Simulation summary

Compound & Space group & Functional & Result \\
\hline
LuNiZn4 & P-6m2 & DFT-r2SCAN & quadrupole coupling size (Ni) 4.98 MHz; highest NQR line (Ni) 2.49 MHz \\
Sc6CoSb2 & P-62m & DFT-r2SCAN & quadrupole coupling size (Sb) 16.5 MHz; highest NQR line (Sb) 4.95 MHz \\
Ti2Pd3Au3 & R32, #155 & DFT-r2SCAN & quadrupole coupling size (Pd) 101 MHz; highest NQR line (Pd) 30.2 MHz \\
ZnInGaTe2S2 & P1 & r2SCAN+rVV10 & quadrupole coupling size (In) 29.9 MHz; highest NQR line (In) 4.96 MHz; field gradient Vzz (Ga) -1.32 ×10²¹ V/m²; field gradient's asymmetry (Ga) 0.59; quadrupole coupling size (Ga) 5.48 MHz; highest NQR line (Ga) 2.89 MHz \\
Li3Cr3GeO8 & R-3m, #166 & r2SCAN+U & quadrupole coupling size (Cr) 5.30 MHz; highest NQR line (Cr) 2.76 MHz; field gradient Vzz (Ge) 2.07 ×10²¹ V/m²; field gradient's asymmetry (Ge) 0.04; quadrupole coupling size (Ge) 9.80 MHz; highest NQR line (Ge) 1.63 MHz \\
Ni4GaGe & Pmc21, #26 & DFT-r2SCAN & quadrupole coupling size (Ge) 34.2 MHz; highest NQR line (Ge) 5.70 MHz \\
Sc3CuIn3Si2 & P-62m, #189 & DFT-r2SCAN & quadrupole coupling size (Cu) 8.88 MHz; highest NQR line (Cu) 4.44 MHz; field gradient Vzz (In) -5.02 ×10²¹ V/m²; field gradient's asymmetry (In) 0.26; quadrupole coupling size (In) 93.7 MHz; highest NQR line (In) 15.5 MHz \\
SrZnOTe & P212121 & DFT-r2SCAN & quadrupole coupling size (Zn) 19.6 MHz; highest NQR line (Zn) 5.73 MHz; field gradient Vzz (O) 7.13 ×10²¹ V/m²; field gradient's asymmetry (O) 0.46; quadrupole coupling size (O) 4.42 MHz; highest NQR line (O) 1.28 MHz \\
La2RuIr3P4 & P-4m2, #115 & DFT-r2SCAN & quadrupole coupling size (Ru) 54.1 MHz; highest NQR line (Ru) 16.2 MHz \\
BaIrV2O8 & P-3 & DFT-r2SCAN & quadrupole coupling size (V) 1.67 MHz; highest NQR line (V) 0.358 MHz \\
CsScAmSe5 & Cmcm, #63 & r2SCAN+rVV10 & quadrupole coupling size (Sc) 5.35 MHz; highest NQR line (Sc) 1.10 MHz \\
double perovskite La2ZnIrO6 & - & DFT-r2SCAN & quadrupole coupling size (Zn) 5.95 MHz; highest NQR line (Zn) 1.70 MHz \\
Na2LiP & P63/mmc & DFT-r2SCAN & quadrupole coupling size (Li) 0.297 MHz; highest NQR line (Li) 0.148 MHz; field gradient Vzz (P) 2.41 ×10²¹ V/m²; field gradient's asymmetry (P) 0.00 \\
CaMg2Pd2 & I4/mmm & DFT-r2SCAN & quadrupole coupling size (Mg) 1.06 MHz; highest NQR line (Mg) 0.318 MHz; field gradient Vzz (Pd) -5.11 ×10²¹ V/m²; field gradient's asymmetry (Pd) 0.00; quadrupole coupling size (Pd) 81.6 MHz; highest NQR line (Pd) 24.5 MHz \\
RbBaCl3 & R3c, #161 & r2SCAN+rVV10 & quadrupole coupling size (Ba) 18.6 MHz; highest NQR line (Ba) 9.32 MHz; field gradient Vzz (Cl) 1.40 ×10²¹ V/m²; field gradient's asymmetry (Cl) 0.04; quadrupole coupling size (Cl) 2.76 MHz; highest NQR line (Cl) 1.38 MHz \\
HfCo2SiC & Cmcm, #63 & DFT-r2SCAN & quadrupole coupling size (Co) 33.6 MHz; highest NQR line (Co) 7.21 MHz; field gradient Vzz (Si) 2.74 ×10²¹ V/m²; field gradient's asymmetry (Si) 0.17; field gradient Vzz (C) -1.57 ×10²¹ V/m²; field gradient's asymmetry (C) 0.97 \\
CuAs & P63/mmc, #194 & DFT-r2SCAN & quadrupole coupling size (As) 45.3 MHz; highest NQR line (As) 22.7 MHz \\
EuCuGa2 & Cmcm & DFT-r2SCAN & quadrupole coupling size (Cu) 8.59 MHz; highest NQR line (Cu) 4.56 MHz; field gradient Vzz (Ga) 5.31 ×10²¹ V/m²; field gradient's asymmetry (Ga) 0.47; quadrupole coupling size (Ga) 21.9 MHz; highest NQR line (Ga) 11.4 MHz \\
Mg3Ni2RhIn3 & P-62m, #189 & DFT-r2SCAN & quadrupole coupling size (Ni) 6.01 MHz; highest NQR line (Ni) 3.00 MHz; field gradient Vzz (Rh) 2.91 ×10²¹ V/m²; field gradient's asymmetry (Rh) 0.00; field gradient Vzz (In) 5.99 ×10²¹ V/m²; field gradient's asymmetry (In) 0.22 \\
Ca2Ir3As4 & Fmmm & DFT-r2SCAN & quadrupole coupling size (As) 103 MHz; highest NQR line (As) 51.6 MHz \\
Sc4NiRu2 & R-3m, #166 & DFT-r2SCAN & quadrupole coupling size (Ru) 7.31 MHz; highest NQR line (Ru) 2.19 MHz \\
C6H6ClNO2 & P21/c, #14 & r2SCAN+rVV10 & quadrupole coupling size (Cl) 70.9 MHz; highest NQR line (Cl) 35.5 MHz \\
SrEuO(BO3) & Pnma & DFT-r2SCAN & quadrupole coupling size (B) 2.63 MHz; highest NQR line (B) 1.32 MHz \\
BaNiP & Cmce, #64 & DFT-r2SCAN & quadrupole coupling size (Ni) 14.1 MHz; highest NQR line (Ni) 7.15 MHz; field gradient Vzz (P) 2.48 ×10²¹ V/m²; field gradient's asymmetry (P) 0.63 \\